First-principles data

Ba2NiPaO6 (space group Fm-3m) by r²SCAN+U → total magnetic moment per atom 0.1 Bohr magnetons per atom
Cs3Ag2ScF9 (cesium silver scandium fluoride) (space group P-3m1, No. 164) by r²SCAN → total magnetic moment per atom 0.1 Bohr magnetons per atom
Li2Pb3NpS6 (lithium lead neptunium sulfide) (space group C2/m, No. 12) by r²SCAN → total magnetic moment per atom 0.0 Bohr magnetons per atom
Na3MnIn3Br8 (sodium manganese indium bromide) (space group R-3m, No. 166) by r²SCAN+U+rVV10 → total magnetic moment per atom 0.0 Bohr magnetons per atom